Q: What does PET-MAD-S 1.6 (machine-learned potential) give for intermetallic Ti4Al3 (P63/m, hexagonal)?
A: The stiffness matrix element C44 is 60.30 GPa, the Poisson's ratio (Hill) is 0.244, the longitudinal wave velocity of the polycrystalline aggregate is 6.744 km/s, the shear sound speed (polycrystalline) is 3.924 km/s and the Debye characteristic temperature from elastic data is 510.4 K.